First-principles data

r2SCAN+rVV10 gives the reaction Si3H8 → SiH(SiH3)2* + H* on p(2×2) asymmetric-dimer structure of clean Ge(100) (1.28 nm² supercell) a Si–Ge bond length of the newly formed bond in the product of 2.39 Å and a H–Ge bond length of the newly formed bond in the product of 1.54 Å.